Computed values

V3Al in Fm-3m, (110) surface, 6.4 Å film by r2SCAN -> surface energy γ 2.50 J/m^2
AgZnCdGaTe4 in Pm by LDA+U -> formation energy referenced to the Pm phases of AgCd<sub>2</sub>GaTe<sub>4</sub> and AgZn<sub>2</sub>GaTe<sub>4</sub> -1.368 meV per atom
Ni<sub>6</sub>PtCo in P-6m2 by PBEsol -> electronic density of states near the Fermi level (within about 0.4 eV) 1.487 states/eV per atom, spin polarisation near the Fermi level -66.28 %, maximum site-projected spin moment 1.891 Bohr magnetons
Mg2GaSbN4 in Pmn21, Na substituting for Mg, 1 in 8 by EV93 -> M<sub>tot</sub> per cell 0.998 Bohr magnetons, maximum site-projected spin moment 0.229 Bohr magnetons